{"formula": "CoSi2", "sg": "#225", "case": "fluorite-type structure, in uniaxial strain normal to (111), lateral lattice held", "xc": "DFT (r2SCAN)", "remark": "not checked against measurements; in r2SCAN an instability sets in before the peak", "ratio of theoretical strength to longitudinal modulus": 0.117}